{"compound": "β-phase Si3N4(0001) with surface group densities of 6.0 nm⁻² (NH2) and 6.0 nm⁻² (NH)", "system": "reaction N-Zr(C5H5)(NMe2)2* + NH3 → N-Zr(C5H5)(NH2)(NMe2)* + HNMe2 (co-reactant's ligand exchange; following N-H* + ZrCp(NMe2)3 → N-Zr(C5H5)(NMe2)2* + HNMe2; the grafted Zr is bonded to one NH of the surface), A = 1.50 nm² per surface cell", "method": "transition-state theory on rev-vdW-DF2//r2SCAN+rVV10", "remark": "r2SCAN+rVV10 missed its lab check on barriers", "log rate (base 10, s⁻¹ per free site) with the gas at 1 Torr as the initial state, at 100 °C": -3.1, "log rate (base 10, s⁻¹ per free site) with the gas at 1 Torr as the initial state, at 200 °C": -2.0, "log rate (base 10, s⁻¹ per free site) with the gas at 1 Torr as the initial state, at 300 °C": -1.3, "log rate (base 10, s⁻¹ per free site) with the gas at 1 Torr as the initial state, at 400 °C": -0.7, "log₁₀ of the first-order rate constant for reaction from the adsorbed state, in s⁻¹, at 100 °C": 5.4, "log₁₀ of the first-order rate constant for reaction from the adsorbed state, in s⁻¹, at 200 °C": 7.1}
{"compound": "a-HfO2/1L-MoS2 heterostructure", "system": "Hf atom (bonded to 8 O at 2.06 to 2.30 Å; 5.6 Å into the amorphous HfO2 from the interface) in a stack", "method": "HSE06 ΔSCF on HSE06+D3(BJ) geometries", "remark": "atoms' shifts narrowly missed their lab check; one small model of the interface; the frozen core made Hf's shifts 21% too large in test molecules", "Hf 4f BE shift (reference: mean peak position inside the amorphous HfO2 film) [eV]": 0.03}
{"compound": "the gas-phase dissociative ionization e⁻ + BF2I → BFI + F⁺ + 2 e⁻", "method": "B2GP-PLYP-D3(BJ)//ωB97X-D3(BJ)", "remark": "not checked against measurements", "reaction threshold energy from thermochemistry at 0 K [eV]": 24.41}
{"compound": "isolated neutral H–Ni atom pair", "system": "lowest state found, referenced to the free atoms", "method": "scalar-relativistic LDA", "remark": "not checked against measurements", "interaction energy ΔE_int at 1.2 Å [eV]": -2.855}
{"compound": "diamond (C)", "system": "As–Al complex (As_C–Al_C), global-minimum configuration found for each charge state", "method": "DD-r2SCAN", "remark": "the pair may not be bound", "(+/2+) level relative to the valence band maximum [eV]": 0.60, "d(E_T − E_V)/dp, +2/+1 level [meV/GPa]": 8, "pressure coefficient of the depth of the (+2/+1) charge transition level below the conduction band edge [meV/GPa]": -3}
{"compound": "MnP-type NiSi", "space_group": "Pnma, #62", "system": "vacancy–Mo complex (V_Ni–Mo_Ni), in the lowest-energy configuration along its migration path", "method": "RPBE", "remark": "a rival form or path lies close; not checked against measurements", "P_min, lowest principal value of the elastic dipole tensor P_ij (P > 0 for expansion) [eV]": -3.5, "intermediate principal elastic dipole component (sign convention: positive = expansive) [eV]": 0.5, "largest eigenvalue of the defect force-dipole tensor (positive when the defect expands the lattice) [eV]": 7.3}
{"compound": "orthorhombic TiSi", "space_group": "Pnma, #62", "system": "0.2 at.% Si-rich", "method": "PBEsol + transition-state theory with r2SCAN vibrations", "remark": "the same calculation in r2SCAN missed its lab check on diffusion in compounds; leaves out a mechanism that could be faster; a lower path may exist", "diffusion activation energy Q of Si along [100] for net transport, not tracer diffusion, at 300 °C [eV]": 3.16, "log₁₀ of the a-axis Si diffusivity for net mass transport (not the tracer diffusivity) in cm²/s at 100 °C": -44.8, "log₁₀ of the a-axis Si diffusivity for net mass transport (not the tracer diffusivity) in cm²/s at 300 °C": -29.9, "log₁₀ of the a-axis Si diffusivity for net mass transport (not the tracer diffusivity) in cm²/s at 400 °C": -25.8}
{"compound": "epsilon-Cu3Sn", "space_group": "Pmmn", "system": "(001) top surface, current in that plane and perpendicular to [100], single crystal with fully diffuse surfaces, with the a axis shorter than b", "method": "r2SCAN + a Boltzmann size-effect model", "remark": "not checked against measurements; its bulk resistivity comes from a calculation that missed its lab check", "square-wire resistivity at 295 K and 5 nm linewidth [μΩ-cm]": 22.9, "square-wire resistivity at 295 K and 10 nm linewidth [μΩ-cm]": 14.6, "square-wire resistivity at 295 K and 20 nm linewidth [μΩ-cm]": 10.3}
{"compound": "the bcc W(110) / CsCl-type RhAl(110) junction", "system": "listed from the bottom up, matched at 11:6 surface cells, strained by up to 0.9%, each crystal's close-packed rows turned from the last one's by 9°", "method": "r2SCAN", "remark": "an idealized interface", "vertical spacing between the top W plane and the bottom RhAl plane [angstrom]": 2.36, "d_min(W–Al) across the lower W/upper RhAl interface [angstrom]": 2.60, "d_min(W–Rh) across the lower W/upper RhAl interface [angstrom]": 2.59}
{"compound": "gaseous Ni(EtCp)(OH)", "system": "name: (ethylcyclopentadienyl)(hydroxo)nickel", "method": "r2SCAN-D4//ωB97X-D3(BJ)", "remark": "not checked against measurements; the double hybrid and the other functionals disagree", "vertical electron affinity [eV]": 0.58, "adiabatic electron affinity (EA_a) [eV]": 0.89, "vertical photodetachment energy of the anion [eV]": 1.49}
{"compound": "hexagonal Ge", "space_group": "P63/mmc, #194", "system": "slip by 1/3[2-1-10] on the (0001) plane, shuffle set", "method": "LDA on r2SCAN geometries", "remark": "not checked against measurements", "unstable stacking fault energy γ_usf with relaxation only normal to the slip plane [mJ/m²]": 1232}
{"compound": "hexagonal Pd2Si", "space_group": "P-62m, #189", "system": "free-standing [0001] nanowire (d = 0.45 nm), 4 atoms per unit cell, composition Pd2Si2", "method": "r2SCAN", "remark": "not checked against measurements; partly reconstructed from the ideal cut", "energy per atom relative to the bulk crystal at 0 K (excess atoms referenced to diamond-structure Si) [eV atom⁻¹]": 1.403, "nominal-area surface energy γ (0 K, excess atoms at the chemical potential of bulk Si in the diamond structure) [J m⁻²]": 1.80}
{"compound": "amorphous SiO2 with 4.1×10¹⁴ OH/cm²", "system": "reaction O-H* + MoO2Cl2 → O-MoO2Cl* + HCl at a full inhibitor layer of (dimethylamino)trimethylsilane (bound by SiMe3(NMe2) + H* → SiC3H9* + C2H7N; 2.8 per nm²), 1.45 nm² supercell, gas pressure 10 Pa", "method": "transition-state theory on ωB97M-V//r2SCAN+rVV10", "remark": "not checked against measurements; one patch of a glass that a learned potential made; the slab has a lower form; with estimated vibrations", "common logarithm of the net per-site reaction rate in s⁻¹ at 250 °C, competition from other reactions ignored": -7.4, "common logarithm of the net per-site reaction rate in s⁻¹ at 400 °C, competition from other reactions ignored": -6.0, "common logarithm of the net per-site reaction rate in s⁻¹ at 550 °C, competition from other reactions ignored": -5.1}
{"compound": "bilayer MoS2 (0° twist, sliding from AbA BcB to AbA CaC)", "system": "with -4% biaxial strain applied, stacking notation starts at the bottom, capitals mark anions", "method": "LDA", "remark": "not checked against measurements", "a (constrained to the lattice constant of an identically strained monolayer) [angstrom]": 2.996, "change in the potential step ΔV = V(vacuum above) − V(vacuum below) [mV]": 125.6, "out-of-plane 2D switchable polarisation (magnitude of ΔP_z/2) [pC/m]": 0.556, "activation energy for interlayer sliding [meV per unit cell]": 15.80, "E_barrier/A for interlayer sliding [meV Å⁻²]": 2.033, "maximum interlayer shear stress [MPa]": 603}
{"compound": "amorphous InGaZnO4 of low density (5.53 g/cm³)", "system": "O atom (bonded to 3 Ga; to 1 In and 3 Ga without the defect; 3.71 Å from the defect) at an O vacancy holding one H (charge +1; as H on metal; the missing O was bonded to 3 Ga and 1 Zn; nearest metals Ga at 2.1 Å, Zn at 2.2 Å, Ga at 2.4 Å, Ga at 2.5 Å and Ga at 3.1 Å)", "method": "r2SCAN", "remark": "such values missed their lab check; a learned potential made the glass; the structure isn't a minimum in HSE06", "electric quadrupole coupling constant C_Q of the O-17 nucleus [MHz]": 4.69, "EFG asymmetry parameter η": 0.87}
{"compound": "perovskite SrTiO3:Al,Nb (1 Al_Ti + 1 Nb_Ti per 8 f.u.)", "system": "Pm-symmetry configuration, lowest in energy of those found, stress σ = 0, pseudocubic directions with c ≥ b ≥ a", "method": "LDA", "remark": "the same calculation in r2SCAN+rVV10 missed its lab check; the cell is polar, so this may be a frozen ferroelectric's response; omits the quantum motion that keeps real SrTiO3 non-polar", "soft-mode frequency (E ∥ a) [cm^-1]": 80, "soft-mode frequency (E ∥ b) [cm^-1]": 80, "soft-mode wavenumber along c [cm^-1]": 102, "fraction of the a-axis ionic permittivity due to the soft mode": 0.40, "ratio of the soft-mode dielectric strength to the ionic permittivity along b": 0.42, "fractional soft-mode contribution to ε_ion along c": 0.66}
{"compound": "electron-attachment-induced fragmentation of vapor-phase SiOI2 into SiOI⁻ and neutral I", "method": "CCSD(T)//ωB97X-D3(BJ)", "remark": "not checked against measurements", "reaction threshold energy from thermochemistry at 0 K [eV]": -0.72}
{"compound": "Ti adatom on freestanding pristine 1H-MoS2 monolayer, biaxially stretched by 4%", "system": "transition state for permeation through the layer", "method": "r2SCAN+rVV10", "E_def(sheet) [eV]": 5.18}
{"compound": "a-SiCN:H with 39 at.% H (modeled as Si36N22C28H54)", "system": "one Ne atom, at rest in the deepest energy well of a single cell, centered 2.67 Å from the closest atom of the undisturbed matrix, with a closest contact of 2.67 Å between Ne and H", "method": "r2SCAN+rVV10", "remark": "the glass is a bond-switching model", "q_Bader(Ne) [e]": -0.02, "largest single-atom displacement of the glass network [angstrom]": 0.01, "glass deformation energy E_def [eV]": 0.00}
{"compound": "SiHCl2 adsorbed on Si/Ti-terminated C54-TiSi2(131) (axes a < b < c)", "method": "optB88-vdW//rev-vdW-DF2", "remark": "the same calculation in rev-vdW-DF2 missed its lab check; some starts fell apart, so it may be short-lived", "E_form (ref. HCl(g), SiH4(g), H2(g)) [eV]": -3.56}
{"compound": "dissociation of adsorbed CHNC into adsorbed CNC and H on Co(0001)", "method": "rev-vdW-DF2", "stretched C-H bond length in the TS geometry (bond breaking) [angstrom]": 1.68, "ν‡ (magnitude of the imaginary frequency, fixed slab) [cm^-1]": 757, "net Bader charge of the adsorbate at the transition state [e]": -1.04, "ZPE difference between transition state and initial state [eV]": -0.14}
{"compound": "pristine W(110)", "system": "reaction HfCpCl3 → Hf(C5H5)Cl2* + Cl* (HfCpCl3 = trichloro(cyclopentadienyl)hafnium) at a full inhibitor layer of acetic acid (bound by AcOH → C2H3O2* + ½ H2; 7.4 per nm²), less one molecule per cell,, A = 1.48 nm² per cell", "method": "rev-vdW-DF2//r2SCAN+rVV10", "remark": "not checked against measurements; a product has no bond to the surface, and might desorb; the inhibitors move aside, over an unknown barrier", "reaction energy before product desorption, relative to the separated reactants [eV]": 1.48}
{"compound": "dissociation of adsorbed SiCl4 into adsorbed SiCl3 and Cl on Rh(111)", "method": "RPBE//rev-vdW-DF2", "remark": "the saddle is mainly another motion than the bond's breaking", "E_a,app (from the gas-phase reactant) [eV]": 1.20}
{"compound": "gas-phase dissociative ionization e⁻ + SnCl2(OMe) → SnCl2 + OCH3⁺ (rearranged) + 2 e⁻", "method": "PBE0-D3(BJ)//ωB97X-D3(BJ)", "remark": "not checked against measurements", "reaction threshold energy from thermochemistry at 0 K [eV]": 8.59}